First-principles data

Calculations on a Si atom (in Cl2HSi; bonded to H and 2 Cl, and to O of the surface) of reacted SiHCl3 (split into Cl2HSi (on O) and Cl (on La)) on hydroxylated (0001) slab of hexagonal La2O3 (OH coverage: 10.0 nm⁻²) (surface coverage 0.83 nm⁻²) with r2SCAN on r2SCAN+rVV10 geometries (remark: one of several forms of this termination; the surface is metastable, as it has a lower form; other products may be lower; a little less sure, as it converged slowly) yield a final-state partial charge on Si from Bader analysis, including the charge of the core hole of 2.50 e and an adsorbate's uptake of Bader electrons in response to core ionisation (overstates the charge transfer) of 0.33.
With r2SCAN on r2SCAN+rVV10 geometries, we obtain for a Si atom (in SiH3; bonded to 3 H, and to 3 Cu of the surface) of reacted Si2H6 (split into SiH3 (on Cu and O) and SiH3 (on Cu)) on bare, unpassivated (111) Cu2O (surface coverage 0.81 nm⁻²) (remark: another termination may be more stable; the surface is metastable, as it has a lower form; includes a rearrangement of the slab; other products may be lower) an initial-state Bader charge of Si (no core hole) of 1.84 e, a final-state partial charge on Si from Bader analysis, including the charge of the core hole of 0.90 e and an adsorbate's uptake of Bader electrons in response to core ionisation (overstates the charge transfer) of 0.78.